Calculated properties

* BaSrSn2Se4 (P2/m): RPA@r²SCAN enthalpy of formation -1.32 eV/atom
* ordered PbS0.8Se0.2 (I4/mmm): PET-OMAD-S (machine-learned potential) frequency of the lowest Γ-point optical mode (negative values denote imaginary frequencies) 22.20 cm^-1
* NiPdAg2O4 (P2/m), +2% biaxial strain in the (001) plane: PBE0 computed minimum direct energy gap 2.893 eV, energy relative to the unstrained structure 6.061 meV/atom, mean biaxial stress (tension positive) 3.881 GPa
* Sn2PbGe3Te6 (P1): DFT-r2SCAN (remark: doubtful) average electron effective mass 0.21 m0
* CsRb2InBr3Cl (Pm), -1.6% biaxial strain in the (001) plane: TASK computed minimum direct energy gap 5.163 eV
* A-La2O3, under +2.4% shear between [0001] and [11-20]: GW (G0W0 from r²SCAN) computed energy band gap 5.64 eV; vs observed: unstrained La2O3 (P-3m1): band gap 6.0 eV (indirect, approximate)
* ordered BaS0.25Se0.75 (Cmmm): SCAN computed minimum direct energy gap 2.399 eV
* SrYSi2 (Amm2): PET-OMAD-S (machine-learned potential) enthalpy of mixing ΔH_mix from the Cmcm end members YSi and SrSi 91.95 meV/atom
* La4Pd2Zn2BC (I4/mmm), +1.2% [100] uniaxial strain: DFT-PBEsol N(E) within ~0.2 eV of E_F 0.668 states/eV per atom, energy relative to the unstrained structure 0.475 meV/atom, uniaxial tensile stress (negative in compression) 0.557 GPa
* HgPb2ZnTe4 (C2/m): DFT-PBEsol computed energy band gap 0.00 eV
* Au5Ag (P2/m): DFT-r2SCAN N(E) within ~0.4 eV of E_F 0.275 states/eV per atom
* CeAg2Cd (Fm-3m): SevenNet-0 (machine-learned potential) (remark: without LO-TO splitting) highest-frequency Γ mode without LO–TO splitting 95 cm^-1
* Hf2Mo3VC6 (P3m1): DFT-PBEsol enthalpy of formation -0.39 eV/atom
* TiRhPtIn (I-4m2): RPA@r²SCAN enthalpy of formation -0.77 eV/atom
* HfO2 (P4_2/nmc): r²SCAN+rVV10 computed energy band gap 5.22 eV; vs observed: HfO2 (amorphous): band gap 5.7 eV (electron energy loss spectroscopy)
* ZrFeNiSi2 (I-4m2): DFT-HSE06 B_0 197 GPa
* Ag2GaBSe4 (I-4): r²SCAN+D3(BJ) enthalpy of formation -0.32 eV/atom
* CsLi2F3 (I4/mmm): MS1 computed minimum direct energy gap 8.234 eV
* rock-salt InP (Fm-3m), -2.25% strain along [111], no Poisson relaxation: PET-OMat-S (machine-learned potential) frequency of the lowest Γ-point optical mode (negative values denote imaginary frequencies) 145.4 cm^-1
* GdYBi (I4/mmm): DFT-r2SCAN cell volume per atom 30.0 A^3/atom
* MgPb3SnS5 (R3m): DFT-PBEsol C44 47.38 GPa, Voigt-Reuss-Hill Poisson ratio ν_VRH 0.283, longitudinal sound speed in the polycrystalline material 4.028 km s⁻¹, polycrystalline shear wave velocity 2.214 km s⁻¹, Debye temperature from elastic constants 255.9 K
* NaCaLaCl6 (P3): DFT-HSE06 (remark: without LO-TO splitting) highest-frequency Γ mode without LO–TO splitting 236 cm^-1
* SrPtGa2Si (I4mm): DFT-PBEsol B_0 86 GPa
* RbNaZnO2 (C2/c): SevenNet-0 (machine-learned potential) frequency of the lowest Γ-point optical mode (negative values denote imaginary frequencies) 56.54 cm^-1